First-principles data

neutral complex [Ce(C2H3O2)3(H2O)4] in water, distorted tricapped trigonal prismatic, doublet, ligand bound by 5 carboxyl O; ligand, in any protonation state: acetate by ωB97M-V/SMD//B3LYP-D4 with no outer waters => energy of the highest occupied molecular orbital -8.500 eV, lowest unoccupied MO energy (orbital may be spatially diffuse) 0.438 eV, implicit solvation energy -185.1 kJ mol⁻¹, dipole moment 7.92 D